DFT results

compound & theory & remark & hole barrier from the film into the substrate [eV] & electron barrier from the substrate into the film [eV] \\
\hline
orthorhombic strontium carbonate (101)/aragonite-type neodymium orthoborate (101) heterojunction & r2SCAN+rVV10 with HSE06 band edges & 4f levels left out & -0.332 & -0.353 \\